Computed values

At the r²SCAN+rVV10 level, RbBiMo2O8 [Pccm] shows a crystal density of 5.48 g/cc and a cohesive energy of the solid of 5.26 eV/atom. According to r²SCAN+D4, SbPS4 [P-1] has a crystal density of 3.18 g/cc and an energy above the convex hull of competing phases of 37 meV per atom.